Calculated properties

DFT-PBE predicts that Ru2FeBi in Fm-3m (on the lattice of Ru2FeSn) has a maximum spin magnetic moment on a single atom of 3.055 μB, an intraband plasma frequency ω_p (isotropic average) of 3.999 eV and a direction-averaged resistivity scaling figure of merit (ρ_0λ) of 13.09 10⁻¹⁶ Ω m².
LDA+SOC predicts that 4H-GeC in No. 186 has a harmonic mean of the directional hole effective masses of 0.454 m_e.
PW91 gives NbMoCo₆ in No. 187 (at 2.5 GPa) a calculated energy band gap of 0.0 eV.
DFT-PBE predicts that In₂GaNAs₂ in No. 44 has a longest In–X distance (X = first-shell neighbor) of 2.199 Å.
DFT-r2SCAN gives Cs₂NaBiCl₆ in No. 123 (at 8 GPa) a lattice constant a of 7.133 Å, a c of 5.138 Å, a theoretical density of 4.514 g/cm³, a mean nearest-neighbor separation of 2.719 Å and a Bi-site bond length averaged over the 6 nearest neighbours of 2.572 Å.
SCAN gives HgSnSeTe in No. 187 a density of electronic states g(E) within roughly 0.2 eV on either side of the Fermi level of 0.299 states/eV per atom.
HSE06@PBE gives SiSe₂ in No. 5 ((001) in-plane biaxial strain of +1%) a calculated lowest direct band-gap energy E_dir of 2.463 eV.
DFT-PBEsol gives CdAgCu in No. 74 ((010) in-plane biaxial strain of -1%) a density of electronic states g(E) within roughly 0.2 eV on either side of the Fermi level of 0.338 states/eV per atom, an energy relative to the unstrained structure of 1.175 meV/atom and a half-trace of the in-plane stress tensor (compression negative) of -1.303 GPa.
DFT-PBEsol gives CuTiO2 in R-3m a density of electronic states g(E) within roughly 0.2 eV on either side of the Fermi level of 0.561 states/eV per atom and an average band velocity magnitude at E_F of 3.044 10⁵ m/s.
DFT-PBEsol gives SnSi3CGe3 in Amm2 a longest Ge–X distance (X = first-shell neighbor) of 2.655 Å.
DFT-r2SCAN predicts that SrCdAsBr in Pmm2 has an average volume per atom of 32 Å^3/atom.
PET-MAD-S 1.6 (machine-learned potential) gives Be₃NF₃ in No. 221 an average volume per atom of 7 Å^3/atom.